{"formula": "Co2 Mg1 Nb1", "sg": "#123", "xc": "r2SCAN-L", "density of states within about 0.2 eV of the Fermi level [states/eV per atom]": 0.534, "spin polarisation near the Fermi level [%]": 64.66, "largest spin moment on one atom [μB]": 0.833}
{"formula": "ZrAuF6", "sg": "P-1", "xc": "rVV10", "density of states within about 0.2 eV of the Fermi level [states/eV per atom]": 0.581, "shear modulus (Hill average) [GPa]": 9.40, "Young's modulus (Hill average) [GPa]": 25.21, "Poisson's ratio (Hill average)": 0.342}
{"formula": "Ru1 Si2 Ti2", "sg": "#71", "case": "+1.6% biaxial strain in the (001) plane", "xc": "TM", "density of states within about 0.2 eV of the Fermi level [states/eV per atom]": 0.715, "energy relative to the unstrained cell [meV/atom]": 9.891, "mean in-plane stress, positive in tension [GPa]": 6.840}
{"formula": "Al1 As1 P2 Sb2", "sg": "#164", "xc": "PBEsol+SOC", "remark": "doubtful: the k-mesh, or the interpolation on it, may be too coarse", "density of states within about 0.2 eV of the Fermi level [states/eV per atom]": 0.394}
{"formula": "VS2", "sg": "R3m", "case": "-1.2% uniaxial strain along [1-100]", "xc": "r2SCAN+D3(BJ)", "density of states within about 0.2 eV of the Fermi level [states/eV per atom]": 0.227, "mean Fermi velocity [10⁵ m/s]": 1.503, "spin polarisation near the Fermi level [%]": -71.09, "largest spin moment on one atom [μB]": 0.945, "energy relative to the unstrained cell [meV/atom]": 1.311, "uniaxial stress, positive in tension [GPa]": -2.021}
{"formula": "Ag2 P4 Sr1", "sg": "#139", "xc": "HSE06", "density of states within about 0.2 eV of the Fermi level [states/eV per atom]": 0.258}
{"formula": "Al5 Ni1 Pd4", "sg": "#123", "case": "on the lattice of NiCu4Al5", "xc": "HSE06", "density of states within about 0.2 eV of the Fermi level [states/eV per atom]": 0.241}
{"formula": "C2 Nb3 P2 Ta1", "sg": "#156", "xc": "WC", "density of states within about 0.2 eV of the Fermi level [states/eV per atom]": 0.333}
{"formula": "As2 Au1 Ba2 Li1", "sg": "#187", "xc": "r2SCAN", "density of states within about 0.2 eV of the Fermi level [states/eV per atom]": 0.025}
{"formula": "Al1 Ga1 La1 Pd1", "sg": "#160", "xc": "LDA", "density of states within about 0.2 eV of the Fermi level [states/eV per atom]": 0.675, "mean Fermi velocity [10⁵ m/s]": 3.762}
{"formula": "Au1 Ta2 Zr2", "sg": "#139", "xc": "PBEsol", "density of states within about 0.2 eV of the Fermi level [states/eV per atom]": 0.965, "shear modulus (Hill average) [GPa]": 48.53, "Young's modulus (Hill average) [GPa]": 131.8, "elastic constant C11 [GPa]": 223.0, "elastic constant C12 [GPa]": 120.9, "elastic constant C13 [GPa]": 135.1}
{"formula": "Li1 Ni2 P2", "sg": "#139", "xc": "HSE06", "density of states within about 0.2 eV of the Fermi level [states/eV per atom]": 0.370}